First-principles data

Q: What does transition-state theory on r2SCAN+rVV10 give for the reaction C4H10O3P* + H2 → BuPO3H2 + H* at a full inhibitor layer of butylphosphonic acid (bound by BuPO3H2 + OH* → PC4H10O3* + H2O; 0.7 per nm²) on methylated a-SiO₂ representing SiOCH, with surface densities of 2.8 nm⁻² for Si-CH₃ and 1.4 nm⁻² for OH (1.45 nm² slab cell, gas phase at 10 Pa) (remark: this method missed its lab check on layers' densities and losses; one patch of a glass that a learned potential made; the slab may have a lower form)?
A: The log10 of the net rate per site in s⁻¹ at 150 °C, for this reaction in the absence of competing ones is -17.1, the log10 of the net rate per site in s⁻¹ at 250 °C, for this reaction in the absence of competing ones is -13.4, the log10 of the net rate per site in s⁻¹ at 350 °C, for this reaction in the absence of competing ones is -10.9 and the log10 of the net rate per site in s⁻¹ at 450 °C, for this reaction in the absence of competing ones is -9.1.